DFT results

clean m-HfO₂(001), surface Hf atom (bonded to 5 O, and to F of the adsorbate; 0.9 Å below the adsorbate-free surface's top heavy atom; one of 2 alike) beside reacted XeF2 (split into Xe (on Hf) and 2 × F (on Hf)), θ = 0.95 nm⁻² / HSE06 ΔSCF on r2SCAN+rVV10 geometries (remark: its lab check passed, but had no case like this; the surface is metastable, as it has a lower form; its calibration, in a metal, may not carry over; other products may be lower; less sure for a transition metal in a compound) / BE(Hf 4f7/2) relative to E_vac of the surface prior to adsorption (single-line experimental calibration): 21.93 eV